amorphous oxide of In and Zn in the atomic ratio 1:3, O atom (bonded to 1 In and 2 Zn; to 1 In and 3 Zn without the defect; 3.26 Å from the defect) at interstitial H (charge -1; as a hydroxyl; nearest metals Zn at 2.3 Å, Zn at 2.4 Å, Zn at 2.5 Å, Zn at 2.5 Å and Zn at 2.5 Å)
functional: r²SCAN
remark: such values missed their lab check; a learned potential made the glass; it may ionize in a larger cell; metals trap two of the electrons, and in HSE06 such forms are almost never as stable as charge +1
¹⁷O quadrupolar coupling constant C_Q: 4.43 MHz
asymmetry parameter η of the electric field gradient tensor: 0.51

amorphous In-Ga-Zn oxide (In:Ga:Zn = 1:1:2), O atom (bonded to 2 Ga and 1 Zn; 1.69 Å from the defect) at an O vacancy (charge 0; the missing O was bonded to 2 Ga and 1 Zn; nearest metals Zn at 1.5 Å, Ga at 1.8 Å, Ga at 2.1 Å, Zn at 3.1 Å and Zn at 3.3 Å)
functional: r²SCAN
remark: such values missed their lab check; a learned potential made the glass; includes a lasting rearrangement of the glass
¹⁷O quadrupolar coupling constant C_Q: 4.83 MHz
asymmetry parameter η of the electric field gradient tensor: 0.36